{"compound": "FeCr9B6", "space_group": "I4/m", "method": "r2SCAN+DMFT at 600 K with a fixed double counting, paramagnetic", "paramagnetic DMFT band gap [eV]": 0.0, "m*/m_DFT from DMFT": 1.36, "Sommerfeld coefficient γ per formula unit from DMFT [mJ/(mol K²)]": 38.6, "largest single-axis instantaneous local moment from dynamical mean-field theory [Bohr magnetons]": 1.90, "max. long-lived local moment mz (DMFT, PM phase) [Bohr magnetons]": 0.54}
{"compound": "BeMgTe2", "space_group": "I-42d", "method": "hybrid DFT (HSE06)", "calculated minimum direct energy gap [eV]": 2.86}
{"compound": "Pr3Pd2Ge3", "space_group": "Cmcm", "method": "hybrid DFT (HSE06)", "remark": "4f levels left out", "calculated bandgap [eV]": 0.00}
{"compound": "In2Se2S", "space_group": "R3m", "method": "DFT (r2SCAN)", "mass density [g/cm^3]": 5.11, "energy relative to competing phases [meV/atom]": 4, "E_coh [eV atom⁻¹]": 3.27}
{"compound": "Nb5Se2", "space_group": "I4/mmm", "method": "optB86b-vdW", "exfoliation energy [meV/Å²]": 33.6, "depth of the highest occupied state below the vacuum level in an isolated layer [eV]": 4.22, "isolated-layer net areal moment density m/A [μB per nm²]": 0, "calculated Eg(monolayer) − Eg(bulk) [eV]": 0.00, "vacuum level difference across the freestanding monolayer [eV]": 0.00}
{"compound": "SrTe2", "space_group": "I4/mcm", "method": "DFT (r2SCAN)", "net magnetization [μ_B/atom]": 0.00}
{"compound": "AlCo3Re2", "space_group": "Cmmm", "method": "DFT (r2SCAN)", "average volume per atom [Å3/atom]": 12.3}
{"compound": "Cu4Mo5O17", "space_group": "P-1", "method": "DFT (r2SCAN)", "mass density [g/cm^3]": 5.35, "energy relative to competing phases [meV/atom]": 1, "E_coh [eV atom⁻¹]": 5.26}